First-principles data

With PET-OMAD-S (machine-learned potential), we obtain for tetragonal CuGe<sub>2</sub>PdSr in I-4m2 (pressure: 16 GPa) a volume per atom of 16.3 Å^3/atom.
Calculations on hexagonal Rh<sub>3</sub>Zn in P6<sub>3</sub>/mmc with LDA yield a volume per atom of 13.2 Å^3/atom.
Calculations on Y2BC3 in Imm2 with PBEsol yield a volume per atom of 10.0 Å^3/atom.
With HSE06, we obtain for orthorhombic CdPtRhZn in Pmmm a volume per atom of 15.3 Å^3/atom.
Calculations on LaScS2 in R3m with r2SCAN yield a volume per atom of 21.7 Å^3/atom.
With SCAN+rVV10, we obtain for Rn in P63/mmc (at 3 GPa) a volume per atom of 47.5 Å^3/atom.
With r2SCAN+D3(BJ)-ATM, we obtain for monoclinic Li<sub>5</sub>O<sub>5</sub>V in C2/m a volume per atom of 8.6 Å^3/atom.
Calculations on orthorhombic Ge<sub>2</sub>Si in Imm2 (-3% uniaxial strain parallel to [001]) with optB88-vdW yield a volume per atom of 22.6 Å^3/atom.
With SOGGA, we obtain for tetragonal CuAlTe<sub>2</sub> (copper aluminium ditelluride) in I-42d a volume per atom of 26.6 Å^3/atom.
With SevenNet-0 (machine-learned potential), we obtain for trigonal ordered Rb<sub>0.5</sub>Cs<sub>0.5</sub>ZnP in P-3m1 a volume per atom of 27.6 Å^3/atom.
Calculations on Ag2ZnSiS2Te2 in C2 with r2SCAN yield a volume per atom of 24.8 Å^3/atom.
With MACE-MPA-0 (machine-learned potential), we obtain for tetragonal Hg<sub>2</sub>Mg<sub>2</sub>Sr in I4/mmm a volume per atom of 27.0 Å^3/atom.